{"formula": "cubic Sc3SbTe3", "sg": "I4132", "xc": "r²SCAN", "D_calc [g/cm3]": 5.23, "ΔE vs. competing phases [meV atom⁻¹]": 7, "atomisation energy per atom [eV per atom]": 4.41}
{"formula": "alpha-CsCl", "sg": "Pm-3m", "xc": "PBE0", "calculated band gap [eV]": 7.15, "measured": "band gap = 8.4 eV (approximate, exciton absorption not clearly separated, optical absorption)"}
{"formula": "rhombohedral CrF3", "sg": "R-3c", "xc": "r2SCAN+U", "shear modulus of elasticity [GPa]": 46.4, "Young's modulus of elasticity [GPa]": 101}
{"formula": "PtGe2", "sg": "Pnnm", "xc": "r2SCAN, from the Fermi surface", "mean intraband plasma frequency [eV]": 4.30}
{"formula": "orthorhombic YP5O14", "xc": "HSE", "calculated band gap [eV]": 7.69}
{"formula": "tetragonal CdCu2O4", "sg": "I41/a", "xc": "perturbation theory (r2SCAN+U)", "high-frequency dielectric constant used as input to AMSET": 9.5}
{"formula": "monoclinic GaNd3Te2", "sg": "C2/m", "xc": "HSE", "heat of formation [eV per atom]": -1.38}
{"formula": "cubic TiHfBa2O6", "sg": "Fm-3m", "xc": "HSE", "calculated smallest direct gap [eV]": 3.99}
{"formula": "beta-V2O5", "sg": "P21/m", "xc": "r2SCAN+rVV10", "heat of formation [eV per atom]": -2.49, "measured": "V2O5 (Pmmn): formation enthalpy = -370.6 kcal/mol (298.15 K)"}
{"formula": "tetragonal In2AgPSe2", "sg": "I-4m2", "xc": "Boltzmann equation in r2SCAN+rVV10", "Wigner coherence term as a fraction of the total lattice thermal conductivity at 300 K (r2SCAN, Boltzmann transport) [%]": 7.77, "lattice thermal conductivity anisotropy ratio κ_max/κ_min at 300 K (BTE, r2SCAN)": 2.62, "lattice contribution to the thermal conductivity along the least conducting axis at 300 K, calculated by solving the BTE with the r²SCAN functional [W m-1 K-1]": 0.62, "mean ratio of phonon line width to phonon frequency at 300 K (DFT-BTE, r2SCAN) [%]": 4.72, "orientation-averaged phonon thermal conductivity at 300 K from r²SCAN Boltzmann transport calculations [W m-1 K-1]": 1.29, "orientationally averaged lattice contribution to the thermal conductivity for a crystallite size of 20 nm at 300 K (vdW-corrected r2SCAN) [W m-1 K-1]": 0.838}
{"formula": "orthorhombic V5Ge", "sg": "Cmmm", "xc": "r²SCAN", "intermediate principal plasma energy normalized to the largest": 0.81, "integrated solar absorptance A_sol of an optically flat surface [%]": 40, "visible light transmittance of a film 10 nm thick [%]": 21, "plasmonic quality factor −ε_1/ε_2 at 633 nm": 0.00, "reflectivity at 633 nm [%]": 54, "reflectance difference between polarizations at 633 nm [points]": 4}
{"formula": "rhombohedral BiSc2Se", "sg": "R-3m", "xc": "r2SCAN+rVV10", "V/N [Å³/atom]": 23.2}
{"formula": "monoclinic MoY2O6", "xc": "r²SCAN", "D_calc [g/cm3]": 5.35, "ΔE vs. competing phases [meV atom⁻¹]": -42, "atomisation energy per atom [eV per atom]": 6.64}
{"formula": "chalcopyrite SnMgP2", "xc": "HSE", "κ_L along the highest-κ_L direction (BTE, HSE06, 300 K) [W m-1 K-1]": 22.45}
{"formula": "rhombohedral Nb3TeI7", "sg": "R3m", "xc": "r2SCAN+rVV10", "shear modulus of elasticity [GPa]": 16, "Young's modulus of elasticity [GPa]": 41}
{"formula": "monoclinic Ga3SiCN3", "sg": "Pm", "xc": "r²SCAN", "calculated smallest direct gap [eV]": 3.01}